[Stillinger-Weber (force field)] Cd3Zn3Se3Te2S in Cm: bulk modulus B0 = 62 GPa
[MACE-MPA-0 (machine-learned potential)] Al5P3Sb2 in C2: bulk modulus B0 = 77 GPa
[PET-OMAD-S (machine-learned potential)] Ba2SnGe5 in Amm2: bulk modulus B0 = 36 GPa
[PET-MAD-S 1.6 (machine-learned potential)] Pb6SnS7 in R-3m: bulk modulus B0 = 56 GPa
[PET-OMat-S (machine-learned potential)] Al5In3Ga4As12 in P1: bulk modulus B0 = 59 GPa
[PBEsol] Mg4ZnO5 in Immm: bulk modulus B0 = 166 GPa
[PET-MAD-S 1.6 (machine-learned potential)] Ca2Pd3AuSi4 in C222: bulk modulus B0 = 102 GPa
[MACE-MPA-0 (machine-learned potential)] Ta5NbC3 in Cm: bulk modulus B0 = 286 GPa
[PET-OMat-S (machine-learned potential)] Sr4ZrTiMn2O12 in I4/mmm (remark: not the ground state): bulk modulus B0 = 141 GPa
[PET-MAD-S 1.6 (machine-learned potential)] Sc3Al2N5 in C2/m: bulk modulus B0 = 212 GPa
[PET-OMat-S (machine-learned potential)] Ag6GaSn in P-6m2: bulk modulus B0 = 74 GPa
[rev-vdW-DF2] SiSn in F-43m: bulk modulus B0 = 54 GPa
[Stillinger-Weber (force field)] Zn4Te3Se in Amm2: bulk modulus B0 = 65 GPa
[PBEsol] caesium niobate (CsNbO3) in Pm-3m: bulk modulus B0 = 181 GPa
[PET-OMat-S+D3(BJ) (machine-learned potential)] Ga5P4As in I-4: bulk modulus B0 = 78 GPa
[Stillinger-Weber (force field)] HgZn3TeSe3 in Cm: bulk modulus B0 = 66 GPa